Computed values

free-standing (001) slab of monoclinic (P21/c) Hf0.5Zr0.5O2 with 6 cation layers, Hf and Zr in alternate planes, 2×1 cell, bare, doped with 1 Y for Hf and 1 interstitial H per 53 Å² cell, dopants in the second cation layer at the face with the lower vacuum level before doping / one-shot HSE06 on r²SCAN+rVV10 orbitals and geometries (remark: not checked against measurements; includes a move of the H to the surface; the k-mesh can miss a band edge) / IE on the side of the slab with the higher vacuum level before doping: 8.86 eV / ionization potential, face with the lower vacuum level before doping: 7.00 eV / EA of the face with the higher vacuum level before doping: 3.81 eV / electron affinity on the side that had the lower vacuum level in the undoped film: 1.95 eV / calculated band gap Eg (counting any surface states): 5.05 eV
amorphous SiO2 with 4.1 OH groups/nm², O atom (in C2H5OSb; bonded to C and Sb) of the adsorbed product of the step O-H* + O-Sb(OEt)2* → (O)2Sb(OEt)* + EtOH (earlier: Sb(OEt)3 binds at O-H and loses OEt as EtOH), coverage 0.69 per nm² / HSE06 ΔSCF on r²SCAN+rVV10 geometries (remark: not checked against measurements; one small patch, and a learned potential made the glass; the surface is metastable, as it has a lower form; the product may have lower forms; less sure, as electrons probably drifted into a level that the hole pulls down) / core-level O 1s binding-energy shift (relative to O bonded to C and Sb in gaseous Sb(OEt)3): 0.07 eV
a-In-Zn-O (cation ratio In:Zn = 5:1), In atom (bonded to 5 O; 3.97 Å from the defect) (the lower in coupling of 2 such) at an O vacancy holding one H (charge +1; as H on metal; the missing O was bonded to 3 In and 1 Zn; nearest metals In at 1.8 Å, In at 2.0 Å, Zn at 2.2 Å, In at 2.4 Å and In at 3.4 Å) / r2SCAN meta-GGA (remark: such values missed their lab check, which had only other elements; a learned potential made the glass; includes a lasting rearrangement of the glass) / ¹¹⁵In C_Q: -191 MHz / electric-field-gradient (EFG) asymmetry η: 0.85
hexagonal SiC in P63mc, hexagonal, oxygen substituting for silicon at a (0001) quadruple Shockley-type stacking fault, (4,4) in Zhdanov notation,, 4H polytype, Zhdanov numbers counted towards the Si face, charge 0 / r²SCAN (VASP) / net atomic charge of O from Bader analysis, site nearest the fault plane: -0.7 e / minimum O–C separation for the site nearest the fault plane: 1.609 Å / distance of the O atom from its nominal position when occupying the site nearest the fault plane: 0.38 Å / oxygen Bader net charge away from the fault (bulk-like site): -0.7 e / minimum O–C distance far from the fault plane: 1.609 Å / distance of the O atom from its ideal site in the bulk-like region far from the fault: 0.38 Å
unpassivated (110) face of rutile-structured GeO2, ordered monolayer of C6H6O (R-OH → RO* + H*, R = phenyl, H* on a surface anion), 2.8 molecules per nm², 1 per cell / rev-vdW-DF2 (remark: sensitive to the slab's thickness) / mean molecule–substrate bond count: 1 per molecule / length of the bond between the molecule's oxygen atom and the surface germanium atom: 1.88 Å
tetragonal TiAlN2 in I41/amd, tetragonal, interstitial chlorine atom, another low site, Cl takes a site of N and pushes that atom out, Cl next to 3 Al and 3 Ti and 5 N, host N displaced off the lattice sites, 0.10 Å from the nearest ideal N site / r2SCAN meta-GGA / q_Bader(Cl): -1.02 e / QTAIM atomic basin volume of Cl: 15.7 Å^3
vacancy-compensated Ca-doped Hf0.25Zr0.75O2 in the antipolar Pbca structure, 6.25% Ca on cation sites, 3.12% V_O on O sites, stress-free, one quasi-random Zr23Hf7Ca2O62 cell / r²SCAN+rVV10 / Bader charge of Ca (average): 1.59 e / Bader charge of Zr (average): 2.68 e / Bader charge of Hf (average): 2.72 e / Bader charge of O (average): -1.35 e
Pb2ZrTiO6 in R3m, Nb on Pb's site, on the 3a site with 9 O neighbours at a mean 2.77 Å / r²SCAN with HSE06 band edges (remark: a lower state may be missing) / highest stable charge state: 3 e
amorphous Si2N2O terminated with 1.7 NH2, 3.4 OH and 3.4 NH per nm², C atom (bonded to H, O and C, and to N of the surface) of intact adsorbed butanal, coverage 0.85 per nm² / r²SCAN+rVV10 (remark: one small patch, and a learned potential made the glass; the surface is metastable, as it has a lower form) / C–H bond length: 1.10 Å / C–O bond length: 1.42 Å / r(C-C): 1.51 Å / adsorbate–substrate bond distance d(C–N): 1.47 Å / height h above the top non-H atom of the adsorbate-free slab: 0.3 Å
GaN(0001) with 0.75 ML Cl (relative to top-layer Ga), ligand transfer Cl* + Hacac → acac* + HCl, which hands acac to a top Ga atom (originally bonded to 3 N and 2 Cl), 1.05 nm² cell / HSE06-D3(BJ)//r²SCAN+rVV10 (remark: not checked against measurements; includes a rearrangement after desorption; other bonds change too; the polar slab has an unscreened field) / reaction energy of the product desorption step: -0.17 eV
gaseous Ti(NMe2)3(OSiH3), name: tris(dimethylamido)(siloxo)titanium / binary-encounter-Bethe (BEB) theory on G0W0 levels//ωB97X-D3(BJ) (remark: not checked against measurements) / electron collisional ionisation rate coefficient in a Maxwellian plasma with kT_e = 2 eV: 1.2e-15 m³/s / electron collisional ionisation rate coefficient in a Maxwellian plasma with kT_e = 3 eV: 8.7e-15 m³/s / electron collisional ionisation rate coefficient in a Maxwellian plasma with kT_e = 5 eV: 5.2e-14 m³/s / electron collisional ionisation rate coefficient in a Maxwellian plasma with kT_e = 10 eV: 2.6e-13 m³/s
amorphous InGaZnO4 with 6.9 OH groups/nm², surface Ga atom (bonded to 3 O, and to N of the adsorbate; 1.3 Å below the adsorbate-free surface's top heavy atom) beside the adsorbed product of the step O-Sn(NMe2)3* + H2O → O-Sn(NMe2)2(OH)* + HNMe2 (earlier: Sn(NMe2)4 binds at O-H and loses NMe2 as HNMe2), coverage 0.86 per nm² / PBEsol ΔSCF on r²SCAN+rVV10 geometries (remark: its lab check passed, but had no case like this; one small patch, and a learned potential made the glass; the surface is metastable, as it has a lower form; its calibration, in a metal, may not carry over; the product may have lower forms) / EB(Ga 2p3/2) (adsorbate-free surface E_vac = 0, calibrated to one experimental line): 1121.85 eV
a-In-Ga-O (cation ratio In:Ga = 1:2), Ga atom (bonded to 5 O; 3.80 Å from the defect) at interstitial H (charge +1; as a hydroxyl; nearest metals Ga at 2.5 Å, In at 2.9 Å, In at 2.9 Å, Ga at 3.0 Å and Ga at 3.2 Å) / r2SCAN meta-GGA (remark: such values missed their lab check; a learned potential made the glass; the structure isn't a minimum in HSE06) / ⁷¹Ga quadrupolar coupling constant C_Q: 11.8 MHz / electric-field-gradient (EFG) asymmetry η: 0.65
gaseous IrO(EtCp)(CO) / ωB97M-V//ωB97X-D3(BJ) (remark: strong spin-orbit coupling is left out) / ΔE(singlet → triplet): 35.6 kJ/mol
rock-salt Al0.67Sc0.33N co-doped with 8.33 at.% Ca and 8.33 at.% Ti (cation basis), stress-free, one quasi-random Al24Sc16Ti4Ca4N48 cell / DFT-LDA (remark: not checked against measurements) / a: 4.261 Å
amorphous In-Ga-Zn oxide (In:Ga:Zn = 4:1:1), O atom (bonded to 3 In and 1 Zn; 2.86 Å from the defect) at an O vacancy (charge 0; the missing O was bonded to 4 In; nearest metals In at 1.9 Å, In at 2.2 Å, In at 2.3 Å, In at 2.7 Å and In at 3.9 Å) / LAK on r²SCAN geometries (remark: such values missed their lab check; a learned potential made the glass) / ¹⁷O C_Q: 2.57 MHz